Al2AsSb (space group No. 115)
functional: DFT (PBE)
bulk modulus: 57 GPa

titanium nitride
functional: DFT-LDA
bulk modulus: 319 GPa
expt.: bulk modulus = 318 GPa (rock-salt)

NiCo2RuSi8 (space group No. 123)
functional: GFN1-xTB (tight binding)
remark: doubtful: it relaxed to a cell whose proportions differ from the given one's by over 8%
bulk modulus: 132 GPa

Fe5Co2Pd3 (space group P4/mmm)
functional: MACE-MPA-0 (machine-learned potential)
bulk modulus: 163 GPa

Cu2Ir2RhCo (space group No. 25)
functional: PET-OMat-S (machine-learned potential)
bulk modulus: 200 GPa

α-Ti (space group P63/mmc)
functional: DFT (r2SCAN)
bulk modulus: 118 GPa
expt.: bulk modulus = 108 GPa (hcp)

CuGe3Te4 (space group No. 65)
functional: MACE-MPA-0 (machine-learned potential)
bulk modulus: 50 GPa

Cd3Mg3SeTe5 (space group No. 156)
functional: DFT (PBEsol)
bulk modulus: 40 GPa

HgZnS2 (space group P3m1)
functional: DFT (PBEsol)
bulk modulus: 67 GPa

In3Mg (space group No. 221)
functional: MACE-MPA-0 (machine-learned potential)
bulk modulus: 37 GPa

HfZrGe2Si2 (space group No. 5)
functional: MACE-MPA-0 (machine-learned potential)
bulk modulus: 127 GPa

Pb2Nb (space group No. 180)
functional: DFT (r2SCAN)
bulk modulus: 94 GPa

Mg2CdZnS4 (space group C2/m)
functional: DFT (PBEsol)
bulk modulus: 84 GPa

NbTiSr2O6 (space group No. 123)
functional: PET-OMat-S (machine-learned potential)
bulk modulus: 168 GPa

Ga2MgSb2 (space group No. 166)
functional: MACE-MPA-0 (machine-learned potential)
bulk modulus: 40 GPa

AlYN2 (space group No. 123)
functional: DFT (PBEsol)
bulk modulus: 186 GPa

KLaZr2O6 (space group Fm-3m)
functional: DFT (r2SCAN)
bulk modulus: 172 GPa

PbInNb6 (space group No. 200)
functional: MACE-MPA-0 (machine-learned potential)
bulk modulus: 124 GPa

In2SeS (space group P-6m2)
functional: PBE+D3(BJ)
bulk modulus: 30 GPa

Al2PAs (space group Ima2)
functional: PET-OMAD-S (machine-learned potential)
bulk modulus: 76 GPa

Nb2Ta2Ti3N7 (space group No. 160)
functional: PET-OMAD-S (machine-learned potential)
bulk modulus: 285 GPa

GeSi2 (space group No. 119)
functional: MACE-MPA-0 (machine-learned potential)
bulk modulus: 78 GPa

SnSSe (space group No. 156), on the lattice of GeSSe
functional: DFT-LDA
bulk modulus: 80 GPa

potassium tetrafluoroaluminate (space group No. 119)
functional: DFT (PBE)
bulk modulus: 18 GPa

Al3InO6 (space group No. 8)
functional: SevenNet-l3i5 (machine-learned potential)
bulk modulus: 152 GPa

barium aluminum niobate (space group No. 123)
functional: DFT (PBE)
bulk modulus: 152 GPa

In2TeSe (space group R3m)
functional: PET-OMAD-S+D3(BJ) (machine-learned potential)
bulk modulus: 32 GPa

HfSSe (space group No. 12)
functional: PBE+D3(BJ)
bulk modulus: 37 GPa

Al2CoRu (space group No. 123)
functional: PET-OMat-S (machine-learned potential)
bulk modulus: 180 GPa

AgCo4 (space group No. 5)
functional: PET-OMat-S (machine-learned potential)
bulk modulus: 149 GPa

Hf3Si3N8 (space group No. 174)
functional: PET-OMAD-S (machine-learned potential)
bulk modulus: 149 GPa

YInSc2N4 (space group No. 65)
functional: SevenNet-0 (machine-learned potential)
bulk modulus: 179 GPa